Computed values

PBEsol run on Mg3PtZn3Ge2 [P-62m, #189] finished: calculated band gap = 0.00 eV
r²SCAN+D3(BJ)-ATM run on KRbZnSnTe4 [I222] finished: calculated band gap = 0.97 eV
RS-DDH run on In2AlP2As [P3m1, #156], ε_biax = +0.5% in the (0001) plane finished: calculated band gap = 1.54 eV
r2SCAN run on MgHf2Pt2 [Immm] finished: calculated band gap = 0.00 eV